Computed values

Li3Hf9N11 in P63mc by r²SCAN → magnetic moment 0.0 μB/atom
K2SrCu4O8 in Immm by r²SCAN → magnetic moment 0.0 μB/atom
KSr15Ir8Ta8O48 in R3 by r²SCAN → magnetic moment 0.0 μB/atom
Na2Pt(OH)6 in P-3 by r²SCAN+rVV10 → magnetic moment 0.0 μB/atom
Li₄Mn₇O₁₆ in R3̄m by r²SCAN+U (remark: the magnetic order is undecided) → magnetic moment 0.1 μB/atom
Cd2InO2(BO3) in Pbam by r²SCAN → magnetic moment 0.0 μB/atom
RbMgBO₃ in C2/m by r²SCAN → magnetic moment 0.0 μB/atom
NaPrBiScO6 in Pc by r²SCAN (remark: 4f moments left out) → magnetic moment 0.0 μB/atom
MnFe₃GeAs₃ in Pm by r²SCAN → magnetic moment 0.0 μB/atom
gamma-Fe₂WO₆ by r²SCAN+U → magnetic moment 0.0 μB/atom
HoIrSi in Pnma by r²SCAN (remark: 4f moments left out) → magnetic moment 0.0 μB/atom
ZnVOF5 in I4mm by r²SCAN+rVV10 → magnetic moment 0.0 μB/atom